Simulation summary

With WC, we obtain for monoclinic SrY2Se4 (space group P2/m) a calculated minimum vertical band gap of 1.052 eV. Calculations on zircon-type ZrSiO4 ((110)-plane biaxial strain: +2%) with LDA yield a calculated minimum vertical band gap of 4.788 eV. With HSE06, we obtain for orthorhombic Cs2PbF2Br2Cl2 (space group Fmmm) a calculated minimum vertical band gap of 2.746 eV. With GW (G0W0@HSE06), we obtain for tetragonal Sc2GaAlN4 (space group I-4) (+3% uniaxial deformation along [110], cell otherwise fixed) a calculated minimum vertical band gap of 4.383 eV.